Simulation summary

With r²SCAN, we obtain for NbRuVW in #216 a ΔEf of -0.10 eV per atom.
With PET-OMat-S+D3(BJ) (machine-learned potential), we obtain for Sc2CS in I-42d (remark: doubtful: the cell is unstable against strain in DFT) a second-order elastic constant C11 of 243.8 GPa, a second-order elastic constant C12 of 82.18 GPa, a second-order elastic constant C13 of 55.28 GPa, a second-order elastic constant C33 of 73.76 GPa and a second-order elastic constant C44 of 20.82 GPa.